Computed values

crystal & system & method & remark & N_s↑ − N_s↓ in the atom's PAW sphere [electrons] & p-orbital spin population in the atom's PAW sphere [electrons] & on-site d spin population (PAW sphere) [electrons] \\
\hline
low-density amorphous InGaZnO4 (4.75 g/cm³) & In atom (neighbours O at 2.05, 2.12, 2.16 and 2.24 Å; nearest metal Ga at 2.98 Å; 1.83 Å from the defect) with the most spin in its sphere at an O vacancy (charge +1; the missing O was bonded to 3 In; nearest metals In at 1.8 Å, In at 2.0 Å, In at 2.2 Å, Zn at 3.2 Å and Zn at 3.4 Å) & HSE06 on r2SCAN geometries & a learned potential made the glass; this form is never the stable one in HSE06 & 0.090 & 0.077 & 0.007 \\